## platinum dialuminide (space group Fm-3m, no. 225), germanium on the platinum site, chemical potentials bounded by the elemental phases or spontaneous vacancy formation, competing compounds not considered
PBEsol on r2SCAN geometries results
remark: not checked against measurements
dissolution energy of Ge from bulk Ge (Pt-rich): 1.85 eV
dissolution energy of Ge from bulk Ge (Al-rich): -0.75 eV

## Cl occupying the oxygen site in a-InGaZnO4 cooled from the melt at 270 K/ps, O site with d(O–Ga) = 1.82 Å and d(O–In) = 2.14, 2.32 Å in the defect-free cell
HSE06 (relaxed in HSE06) results
remark: a learned potential made the glass; not checked against measurements; one site in one model; one of its charges may have a lower form; includes a lasting rearrangement of the glass
(+1/-1) level's depth below the conduction band minimum: -0.47 eV

## V_N–H complex near the SiO2/polar GaN interface, 5.9 Å inside GaN from interface 2, SiO2/GaN on the (000-1) N face
r2SCAN meta-GGA results
remark: one site in one model; a metastable level in HSE06; the same calculation in HSE06 missed its lab check
thermodynamic charge-state transition energy (+1/0) from the valence band top of GaN: 1.43 eV

## argutite (germanium dioxide), rhodium on the germanium site, charge 0, spin 1/2, about D2h symmetry, nucleus: Rh with 6 O at 1.93 to 1.95 Å, part of the defect and with the most spin
r2SCAN on HSE06 geometries results
remark: transition-metal guests' couplings missed their lab check; the orbital term is left out, and may be large
¹⁰³Rh isotropic hyperfine parameter a: 40.4 MHz
anisotropic ¹⁰³Rh hyperfine constant b (A∥ = a + 2b): 19.8 MHz

## vanadium trialuminide (space group I4/mmm, no. 139), D0₂₂, uniaxial tension along [001], other stresses relaxed
r2SCAN meta-GGA results
remark: run without spin, though a magnetic state lies lower at the highest stress; past the first instability in r2SCAN
E_strain at tensile strain ε = 17.5%: 278.2 meV per atom
E_strain at tensile strain ε = 20%: 345.8 meV per atom
E_strain at tensile strain ε = 22.5%: 416.0 meV per atom
E_strain at tensile strain ε = 25%: 487.6 meV per atom
E_strain at tensile strain ε = 27.5%: 559.2 meV per atom
E_strain at tensile strain ε = 30%: 630.1 meV per atom

## monoclinic hafnium oxide, interstitial phosphorus atom, charge +3, defect conc. 1E20 cm-3, w/o free-carrier scattering
PBEsol (partly with r2SCAN force constants) + T-matrix and Boltzmann transport results
remark: the same calculation in r2SCAN missed its lab check on dopants that give free carriers; the defect's scattering is probably a little low; the host's anharmonic force constants fit less well than usual
mean defect scattering rate of 1.5 THz phonons: 7.3 ns⁻¹
mean defect scattering rate of 2 THz phonons: 26 ns⁻¹
mean defect scattering rate of 3 THz phonons: 110 ns⁻¹
mean defect scattering rate of 4 THz phonons: 140 ns⁻¹
mean defect scattering rate of 6 THz phonons: 160 ns⁻¹
mean defect scattering rate of 8 THz phonons: 200 ns⁻¹

## TiO2/HfO2 superlattice (anatase structure, (001) orientation), alternating 2 and 1 cation layers, stress-free, space group C2/c, axes of the ideal anatase cell with a ≤ b
DFT (PBEsol) results
remark: not checked against measurements
lattice parameter along the a axis: 3.861 Å
lattice parameter b: 3.861 Å
lattice constant c: 9.842 Å
Vf.u.: 36.68 Å^3
maximum lattice angle deviation from 90°: 0.1 degrees

## bixbyite indium oxide (space group Ia-3, no. 206), complex of an oxygen interstitial and molybdenum on the indium site, charge 0, C1 symmetry, local vibrational mode: the highest of 6
r2SCAN meta-GGA results
remark: its lab check passed, but had no case like this
harm. freq.: 808 cm⁻¹
harmonic LVM frequency with the defect's ¹⁶O replaced by ¹⁸O: 782 cm⁻¹
harmonic wavenumber after ¹⁶O → ¹⁸O isotope substitution at an O site 2.39 Å from the defect O atom: 802 cm⁻¹

## reaction Al(EtCp)Cl* → AlCl* + (EtCp)* on Al-terminated NiAl(100)
RPBE//rev-vdW-DF2 results
remark: this method puts whole depositions too far uphill; an adsorbate's ring lies on the surface, and has nearly left its metal
reaction energy with each species adsorbed separately: -1.38 eV

## 4H-SiC (space group P63mc), Mg on Si's site next to Mg on Si's site, on the quasi-cubic site of Si and the quasi-cubic site of Si, net spin 2 μB at charge -2 and 1 μB at charge -3
DD-r2SCAN results
remark: the spin is unsure; the pair isn't bound at some charges
mass-weighted displacement ΔQ between charge states -2 and -3: 0.76 amu^½ Å
maximum atomic displacement between charge states -2 and -3: 0.07 Å

## trifluoroacetylacetone (enol) adsorbed on Si(111), with one H on each top Si atom, molecular adsorbate, areal density 0.87 nm⁻²
r2SCAN+rVV10 results
remark: at best metastable, as a reacted form is lower in r2SCAN+rVV10
shortest nonbonded C···H distance between adsorbate C and surface H: 2.79 Å

## monoclinic zirconia, complex of magnesium on the zirconium site and carbon on the oxygen site, charge -1, spin 1/2, on the O site with 3 Zr at a mean 2.09 Å, about C1 symmetry, nucleus: O with 4 Zr at 2.15 to 2.29 Å, 4.77 Å from the atom with the most spin
HSE06 hybrid DFT results
remark: this charge is never the stable one
¹⁷O A-tensor eigenvalue of smallest magnitude: -3.13 MHz
principal component of A(¹⁷O) with the second-largest magnitude: -3.16 MHz
¹⁷O principal hyperfine coupling constant (largest in magnitude): -6.46 MHz
core contribution to the ¹⁷O Fermi contact term: 0.79 MHz

## indium zinc oxide (amorphous, 1 In per 5 Zn), Zn atom (with a share of the trapped electrons; neighbours O at 1.86, 1.92 and 1.93 Å; nearest metal Zn at 2.81 Å; 3.41 Å from the defect) at an O vacancy (charge 0; the missing O was bonded to 4 Zn; nearest metals Zn at 1.6 Å, Zn at 1.7 Å, Zn at 1.8 Å, Zn at 2.0 Å and Zn at 3.4 Å)
r2SCAN meta-GGA results
remark: a learned potential made the glass
change in atomic-sphere s occupancy Δns (same atom, with the defect minus without): 0.06

## gaseous VH(NHMe)3, name: hydridotris(methylamido)vanadium
ωB97M-V without VV10//ωB97X-D3(BJ) results
remark: not checked against measurements
mean static electronic polarizability ⟨α⟩: 16.5 Å^3

## gallium zinc oxide (amorphous, 2 Ga per 1 Zn), O atom (bonded to 2 Ga and 1 Zn; 2.71 Å from the defect) at interstitial H (charge -1; as a hydroxyl; nearest metals Ga at 2.4 Å, Ga at 2.6 Å, Ga at 2.8 Å, Ga at 2.9 Å and Ga at 3.1 Å)
HSE06 on r2SCAN geometries results
remark: such values missed their lab check; a learned potential made the glass; metals trap two of the electrons
¹⁷O NMR quadrupolar coupling parameter C_Q: 5.45 MHz

## V_O + 2H defect close to the orthorhombic Hf0.5Zr0.5O2(100)/amorphous SiO2 interface, 5.7 angstroms inside the SiO2 (amorphous) from interface 1
r2SCAN meta-GGA results
remark: one site in one model; includes a wider rearrangement of the stack; not checked against measurements
binding energy (positive if bound) relative to 2 separate atoms of interstitial H 2.8 Å into the amorphous SiO2 (Fermi level at the VBM of orthorhombic Hf0.5Zr0.5O2): -2.58 eV
binding energy (positive if bound) relative to 2 separate atoms of interstitial H 2.8 Å into the amorphous SiO2 (Fermi level at mid-gap of orthorhombic Hf0.5Zr0.5O2): 1.87 eV

## TiSi2(131) surface step SiCl3I(ad) → SiCl2I(ad) + Cl(ad) (Strukturbericht C54, Si/Ti-terminated, cell edges a < b < c)
r2SCAN+rVV10//rev-vdW-DF2 results
remark: the same calculation in rev-vdW-DF2 missed its lab check; an adsorbate has partly split; it probably has a faster way to split; further bonds break past the saddle
activation barrier relative to the adsorbed reactant: 0.11 eV

## GaN(10-10) with a single OH on each outermost Ga and a single H on each outermost N, recoil ejection of NH from the surface, recoil group: whole NH, direction: outward normal, N-Ga bonds to surface: 3, depth of group's N below highest atom: 2.22 Å, cell: 0.99 nm², temperature: 0 K
RPBE on r2SCAN geometries results
remark: not checked against measurements
frozen-geometry removal energy E_rem of neutral NH: 5.74 eV

## tungsten diselenide, selenium recoil atom, 2H, PKA with 3 W neighbours, 150 atoms, T = 0 K, r2SCAN+rVV10 lattice, ≈3° from the reverse of one bond vector, 98° from the closest bond vector, θc = 133°, passing 2.3 Å from the Se atom 3.0 Å ahead, one run with E_PKA = 10.9 eV
r2SCAN meta-GGA results
remark: not checked against measurements
stored energy of the relaxed damage: 6.85 eV

## alpha-quartz silica, complex of a vacancy on the silicon sublattice and phosphorus on the silicon site, M_tot = 1 μ_B at q = -2, M_tot = 0 μ_B at q = -3, metastable state at q = -3
DD-r2SCAN results
remark: one charge is never the lowest (negative U); an unsure charge correction; one vibration describes it poorly; such barriers missed their lab check, and real ones can be far lower
classical electron capture barrier at charge -2 from the configuration coordinate diagram: 0.39 eV
nonradiative electron capture barrier in the Marcus approximation, charge state -2 before capture: 0.40 eV

## H3O⁺-assisted cleavage of the Si–N bond of Si(NH2)F2-NHSiH3 (a Si3N4 model cluster) by H3PO4 in water, 1 M pre-complexed etchant, +3 explicit H2O, associative route
r2SCAN-D4/SMD//B3LYP-D4 results
remark: this method missed its lab check
ΔG of the reactant complex vs. separated reactants (25 °C): 15.1 kJ mol⁻¹
relative free energy ΔG of the adduct IM1 at 25 °C (separated reactants taken as zero): -34.8 kJ mol⁻¹
Gibbs free energy of the second transition state (H transfer) relative to the separated reactants at 25 °C: -14.2 kJ mol⁻¹
free energy of intermediate 2 (an adduct) with respect to the isolated reactants at 25 °C: -42.4 kJ mol⁻¹
Gibbs free energy of TS3 (Si-O bond formation) relative to the separated reactants at 25 °C: -20.6 kJ mol⁻¹
ΔG(INT3, adduct) vs. separated reactants at 25 °C: -76.2 kJ mol⁻¹

## BAs (space group F-43m), under a constant hydrostatic pressure of 8 GPa, in tension along [100], other stresses relaxed, stress and strain counted from the hydrostatic state
r2SCAN meta-GGA results
volume change at 30% tensile strain: 23.4 %
volume change at 32.5% tensile strain: 24.6 %
volume change at 35% tensile strain: 25.7 %
volume change at 37.5% tensile strain: 25.5 %

## H2(ads) on clean Ni(111), molecular adsorbate, areal density 1.20 nm⁻²
vdW-DF2 results
remark: partly dissociated, with a bond stretched by over 18%; at best metastable, as a reacted form is lower in r2SCAN+rVV10
length of the shortest adsorbate-to-surface H-Ni bond: 1.76 Å

## bare Mo(110) surface, band of the umbrella of CH3 bonded to Al (one mode per cell) at the reacting site after the step AlMe2(OiPr) → AlMe(OiPr)* + Me*, 1.1 nm² per periodic cell
r2SCAN+rVV10 results
remark: such values missed their lab check in r2SCAN+rVV10; the product may have lower forms
harm. freq.: 1189 cm⁻¹
harmonic wavenumber with deuterium substituted for hydrogen: 930 cm⁻¹